DFT results

gas-phase bond fission of CH₃CCl₃ yielding CCl₃CH₂ + H, parent molecule: 1,1,1-trichloroethane by r2SCAN-D4//ωB97X-D3(BJ) (remark: not checked against measurements) => bond dissociation energy (BDE) at 0 K 4.14 eV
dissociation of gaseous WCl₅(C₂H₄) into WCl₅ and C₂H₄ by PBE0-D3(BJ)//ωB97X-D3(BJ) (remark: not checked against measurements) => bond dissociation energy (BDE) at 0 K 0.36 eV
gas-phase dissociation MgCp(NCO) → MgCp + NCO by PBE0-D3(BJ)//ωB97X-D3(BJ) (remark: not checked against measurements) => bond dissociation energy (BDE) at 0 K 4.72 eV
gas-phase dissociation InMe2(NSi2H6) → InMe(NSi2H6) + CH3 by r2SCAN-D4//ωB97X-D3(BJ) (remark: not checked against measurements) => bond dissociation energy (BDE) at 0 K 2.40 eV
gas-phase dissociation GeF(dmamp) → GeF + dmamp, dmamp: 1-dimethylamino-2-methyl-2-propoxo by PBE0-D3(BJ)//ωB97X-D3(BJ) (remark: not checked against measurements) => bond dissociation energy (BDE) at 0 K 4.51 eV
gas-phase dissociation Ta(NtBu)Br3 → Ta(NtBu)Br2 + Br by r2SCAN-D4//ωB97X-D3(BJ) (remark: not checked against measurements) => bond dissociation energy (BDE) at 0 K 4.32 eV
gas-phase bond fission of SF₂ yielding SF + F by CCSD(T)//ωB97X-D3(BJ) (remark: not checked against measurements) => bond dissociation energy (BDE) at 0 K 3.79 eV
gas-phase bond fission of OsO₃F yielding OsO₂F + O by PBE0-D3(BJ)//ωB97X-D3(BJ) (remark: not checked against measurements) => bond dissociation energy (BDE) at 0 K 3.83 eV
gas-phase bond fission of ZnHBr yielding ZnH + Br by PBE0-D3(BJ)//ωB97X-D3(BJ) (remark: not checked against measurements) => bond dissociation energy (BDE) at 0 K 4.02 eV
the gas-phase dissociation NFCl → NF + Cl by ωB97M-V//ωB97X-D3(BJ) (remark: not checked against measurements) => bond dissociation energy (BDE) at 0 K 2.05 eV
the gas-phase dissociation Ti(MeCp)I3 → Ti(MeCp)I2 + I by r2SCAN-D4//ωB97X-D3(BJ) (remark: not checked against measurements) => bond dissociation energy (BDE) at 0 K 2.44 eV
gas-phase dissociation AlCpH → AlCp + H by ωB97M-V//ωB97X-D3(BJ) (remark: not checked against measurements) => bond dissociation energy (BDE) at 0 K 1.04 eV
gas-phase dissociation RuCpCl → RuCp + Cl by B2GP-PLYP-D3(BJ)//ωB97X-D3(BJ) (remark: not checked against measurements) => bond dissociation energy (BDE) at 0 K 5.01 eV
gas-phase dissociation VCl3(SMe) → VCl2(SMe) + Cl by ωB97M-V//ωB97X-D3(BJ) (remark: not checked against measurements) => bond dissociation energy (BDE) at 0 K 3.13 eV
the gas-phase dissociation AlMe2(iPr) → AlMe2 + iPr by r2SCAN-D4//ωB97X-D3(BJ) (remark: not checked against measurements) => bond dissociation energy (BDE) at 0 K 2.72 eV
the gas-phase dissociation AsCl2(NHMe) → AsCl2 + NHMe by B2GP-PLYP-D3(BJ)//ωB97X-D3(BJ) (remark: not checked against measurements) => bond dissociation energy (BDE) at 0 K 2.79 eV